DFT results

Formula  Case  Method  Remark  ⁶⁷Zn quadrupolar coupling constant C_Q [MHz]
amorphous InGaZnO4 (cooled at 3 K/ps)  Zn atom (bonded to 4 O at 1.92 to 2.09 Å), defect-free, quenched sample 2  LAK on r²SCAN geometries  such values missed their lab check; a learned potential made the glass  23.5